Calculated properties

We ran HSE06+D3 on AlSCl in P3m1 and found that its lattice constant a is 3.624 Å, its c-axis length is 6.325 Å, its density ρ is 2.181 g/cc, its mean nearest-neighbour (NN) spacing is 2.150 Å, its shortest Cl–neighbor distance in the first coordination shell is 2.075 Å and its longest Cl–X distance (X = first-shell neighbor) is 2.075 Å. Experiment gives AlSCl (orthorhombic) a density of 1.87 g/cm³.
We ran DD-RSH-CAM on Fr2AgAsCl6 in Fm-3m ((001) plane strained biaxially by +1.2%) and found that its calculated electronic band gap is 2.99 eV.
When BaSrCa2Zn2Te6 in Amm2 is calculated with PBEsol, the ΔEf is -1.24 eV/atom.
We ran PBEsol on Co2NiGe2 in R3m (at 12 GPa) and found that its atomic volume is 11.0 Å3/atom.